Simulation summary

diamond cubic Si (Fd-3m), In on Si's site next to Sb on Si's site, charge 0 by r2SCAN (remark: such values missed their lab check; one k-point can split like atoms by about 0.3 eV; the frozen core may make Si's shifts 10 to 20% too large) → initial-state Si 2p binding-energy shift from the perfect crystal (mean over 3 atoms 3.1 Å from the defect's centre) -0.45 eV, initial-state Si 2p binding-energy shift from the perfect crystal (mean over 3 atoms 3.2 Å from the defect's centre) 0.30 eV, initial-state Si 2p binding-energy shift from the perfect crystal (mean over 2 atoms 4.1 Å from the defect's centre) 0.08 eV, initial-state Si 2p binding-energy shift from the perfect crystal (mean over 3 atoms 4.8 Å from the defect's centre) -0.09 eV, initial-state Si 2p binding-energy shift from the perfect crystal (mean over 3 atoms 5.0 Å from the defect's centre) 0.07 eV, initial-state Si 2p binding-energy shift from the perfect crystal (mean over 2 atoms 5.7 Å from the defect's centre) 0.10 eV